Calculated properties

formula & symmetry & system & functional & plasma energy of the free electrons [eV] \\
\hline
Li-Ca-Cd compound LiCaCd & Imma, orthorhombic & - & r²SCAN, from the optical spectrum & 5.41 \\
Ca-Sn compound CaSn$_{2}$ & Cmcm, orthorhombic & - & r²SCAN, from the optical spectrum & 6.04 \\
LiPd4In3 & Im-3m & - & r²SCAN, from the optical spectrum & 6.91 \\
Li-Rh-Cu compound Li$_{2}$RhCu & P$\bar{6}$m2, hexagonal & wavelength: 633, thickness: 10 & r²SCAN, from the optical spectrum & 6.85 \\